{"compound": "LaZn(100)/zinc gallium telluride (100)", "method": "r²SCAN+rVV10 with HSE06 band edges", "remark": "this method failed a lab check: a barrier's change between two metals on one substrate", "n-SBH [eV]": 0.67, "p-SBH [eV]": 0.87}
{"compound": "lanthanum dihydride (111)/hexagonal boron nitride (0001)", "method": "r²SCAN+rVV10 with HSE06 band edges", "remark": "this method failed a lab check: a barrier's change between two metals on one substrate", "n-SBH [eV]": 1.30, "p-SBH [eV]": 4.21}
{"compound": "ZrOs2 contact on gallium antimonide (110)", "method": "r²SCAN with HSE06 band edges", "remark": "this method failed its lab check", "n-SBH [eV]": 0.10, "p-SBH [eV]": 0.44}
{"compound": "NbCr2 on InP(001)", "method": "r²SCAN with HSE06 band edges", "remark": "this method failed its lab check", "n-SBH [eV]": 0.44, "p-SBH [eV]": 0.89}
{"compound": "Al0.7Ti0.3O1.65 gate dielectric on germanium", "method": "r²SCAN with hybrid band edges", "remark": "a learned potential made the glass; this method failed its lab check", "conduction band offset (CBO, Al0.7Ti0.3O1.65 relative to Ge) [eV]": 2.019, "valence band offset (VBO, barrier for holes) [eV]": 3.42}
{"compound": "amorphous Sc0.8Sm0.2O0.91N0.39 on 4H-SiC", "method": "r²SCAN with hybrid band edges", "remark": "a learned potential made the glass; this method failed a lab check: barrier for electrons; 4f levels left out", "conduction band offset (CBO, Sc0.8Sm0.2O0.91N0.39 relative to 4H-SiC) [eV]": 0.104}
{"compound": "P6/mmm TaB2(0001) on Pmc21 ScAlN2(010) [wurtzite (10-10)]", "method": "r²SCAN+rVV10 with HSE06 band edges", "remark": "this method failed a lab check: a barrier's change between two metals on one substrate", "n-SBH [eV]": 1.53, "p-SBH [eV]": 2.67}
{"compound": "AuIn2(111) contact to 1L hafnium disulfide", "method": "r²SCAN+rVV10 with HSE06 band edges", "remark": "this method failed a lab check: a barrier's change between two contacts, against spectra", "n-SBH [eV]": 0.275, "p-SBH [eV]": 1.778}
{"compound": "thallium(10-10)/copper tungsten sulfide (001)", "method": "r²SCAN+rVV10 with HSE06 band edges", "remark": "this method failed a lab check: a barrier's change between two metals on one substrate", "n-SBH [eV]": 0.30, "p-SBH [eV]": 2.01}
{"compound": "ruthenium aluminide (110)/zirconium silicate (100)", "method": "r²SCAN+rVV10 with HSE06 band edges", "remark": "this method failed a lab check: a barrier's change between two metals on one substrate", "n-SBH [eV]": 1.90, "p-SBH [eV]": 4.59}
{"compound": "aluminum nitride gate dielectric on 1L tungsten diselenide", "method": "r²SCAN with hybrid band edges", "remark": "a learned potential made the glass; this method failed its lab check", "conduction band offset (CBO, AlN relative to WSe2) [eV]": 0.89, "valence band offset (VBO, barrier for holes) [eV]": 0.985}
{"compound": "lanthanum(111)/calcium fluoride (111) interface", "method": "r²SCAN+rVV10 with HSE06 band edges", "n-SBH [eV]": 2.01}
{"compound": "titanium diselenide (0001)/barium fluoride (110)", "method": "r²SCAN+rVV10 with HSE06 band edges", "remark": "this method failed a lab check: a barrier's change between two metals on one substrate", "n-SBH [eV]": 5.89, "p-SBH [eV]": 2.95}
{"compound": "tantalum hemicarbide (0001)/hexagonal boron nitride (0001)", "method": "r²SCAN+rVV10 with HSE06 band edges", "remark": "this method failed a lab check: a barrier's change between two metals on one substrate", "n-SBH [eV]": 2.61, "p-SBH [eV]": 2.91}
{"compound": "monolayer GaSe on Ag(100)", "method": "r²SCAN+rVV10 with HSE06 band edges", "remark": "this method failed a lab check: a barrier's change between two contacts, against spectra", "n-SBH [eV]": 0.569, "p-SBH [eV]": 2.419}
{"compound": "La0.6Al0.4O1.5 gate dielectric on 4H-SiC", "method": "r²SCAN with hybrid band edges", "remark": "a learned potential made the glass; this method failed a lab check: barrier for electrons", "conduction band offset (CBO, La0.6Al0.4O1.5 relative to 4H-SiC) [eV]": 0.584}